Simulation summary

Formula; Symmetry; Theory; Formation energy from the elements [eV/atom]
Ba2Hf2P3Br3; P-6m2, hexagonal; PET-OMat-S (machine-learned potential); -1.2